According to RPBE on r2SCAN geometries, substitutional Cu on the Ti site in amorphous TiB₂ (averaged over sites) (remark: not checked against measurements; a learned potential made the glass; some hops differ from the host atom's; sites were chosen for an easy hop of the host's atom) has a binding energy to a neighbouring Ti vacancy (positive if they attract) of 0.03 eV and an activation energy of the vacancy hop relative to Ti's own (barrier difference less binding) of -1.31 eV.